With PBEsol, we obtain for FeTaGe (P6₃mc, No. 186) a C13 of 134.9 GPa, a C33 of 255.7 GPa, a C44 of 86.22 GPa, a maximum spin magnetic moment on a single atom of 0.835 μB, a νH of 0.309 and a longitudinal sound velocity vl (polycrystalline) of 5.112 km s⁻¹.
With PBEsol, we obtain for PdMoTa₂ (P4/mmm, No. 123) a C13 of 177.9 GPa, a C33 of 303.4 GPa, a C44 of 79.63 GPa, a νH of 0.352, a longitudinal sound velocity vl (polycrystalline) of 4.803 km s⁻¹ and a transverse sound velocity vt of the polycrystalline aggregate of 2.293 km s⁻¹.